Compound	Space group	Theory	Result
Rb2KGeBr5	Cmc21	r²SCAN+rVV10	absolute value of eQV_zz/h at the germanium nucleus 23.3 MHz; highest Ge NQR frequency 3.67 MHz
LaRu2Al2B	P4/mmm	r²SCAN	absolute value of eQV_zz/h at the ruthenium nucleus 62.3 MHz; highest Ru NQR frequency 17.5 MHz; Vzz(Al) -0.43 ×10²¹ V/m²; η of the EFG at Al 0.00; absolute value of eQV_zz/h at the aluminum nucleus 1.52 MHz; highest Al NQR frequency 0.455 MHz